DFT results

We ran a symmetry test for piezoelectricity on CaMgMn2O4 in Cmmm and found that its largest coupling of a longitudinal thickness vibration is 0.0 %, its largest longitudinal piezoelectric strain coefficient is 0.0 pC/N, its size of the longitudinal piezoelectric coefficient d along c is 0.0 pC/N, its largest longitudinal piezoelectric stress coefficient is 0.00 C/m², its largest transverse coefficient e31,f of a clamped film is 0.00 C/m² and its largest longitudinal piezoelectric voltage coefficient is 0.0 mV m/N.

We ran r²SCAN on BiCa3SrTe3 in Pm-3m, cubic and found that its net magnetic moment is 0.00 μB per atom.